α-quartz SiO2(0001) with 9.7 × 10¹⁴ F atoms/cm², etch step (*O)SiF3 + *Si-F → *O-*Si + SiF4(g) (SiF4 leaving, with a neighbour's F; once the site has reacted with 1 HF), 1.44 nm² surface cell by r2SCAN+rVV10 -> zero-point energy correction to the activation energy -0.01 eV, zero-point correction to the reaction energy to the separated products -0.04 eV